DFT results

- ZnSe, +1% uniaxial strain along [111]: B3PW91 calculated band gap E$_{g}$ 2.49 eV [measured: unstrained ZnSe (F-43m): band gap = 2.58 eV (298 K)]
- TaVWN$_{3}$ (Amm2), +1.2% uniaxial strain along [001]: LDA calculated band gap E$_{g}$ 0.00 eV
- Co$_{5}$Pd (R32), -3% uniaxial strain along [1-100], other dimensions held: BLYP calculated band gap E$_{g}$ 0.00 eV
- Sn$_{5}$Si$_{3}$ (P$\bar{4}$3m): B3PW91 calculated band gap E$_{g}$ 0.88 eV
- Y$_{2}$ScGaN$_{4}$ (P2/m): r²SCAN0 calculated band gap E$_{g}$ 2.58 eV
- WSnS4 (P-6m2): HSE06 calculated band gap E$_{g}$ 0.55 eV
- MnPtGe (P6$_{3}$/mmc), no spin: PBEsol calculated band gap E$_{g}$ 0.00 eV
- pseudobrookite MgTi$_{2}$O$_{5}$, +2% biaxial strain in the (100) plane, other dimensions held: SCAN calculated band gap E$_{g}$ 3.22 eV [measured: unstrained MgTi2O5 (pseudobrookite, Cmcm): band gap = 3.4 eV]